DFT results

formula & symmetry & theory & formation enthalpy [eV atom⁻¹] \\
\hline
ScNi$_{6}$Zn$_{6}$ & Immm, No. 71 & r²SCAN & -0.27 \\
MnPd$_{6}$Pt & Fm$\bar{3}$m, No. 225 & r²SCAN & -0.22 \\
Ba$_{3}$Sc$_{2}$TaO$_{9}$ & P$\bar{3}$m1, No. 164 & r²SCAN & -3.35 \\
ZrV$_{2}$Ni$_{4}$As$_{4}$ & Pm, No. 6 & r²SCAN & -0.60 \\
EuLu$_{2}$Po$_{4}$ & P2/m, No. 10 & r²SCAN+rVV10 & -1.32 \\
Li$_{4}$OCl$_{2}$ & I4/mmm, No. 139 & r²SCAN & -2.02 \\
LaFe2Ga2C & P4/mmm & r²SCAN & -0.23 \\
ScNiIrAl & F$\bar{4}$3m, No. 216 & r²SCAN & -0.85 \\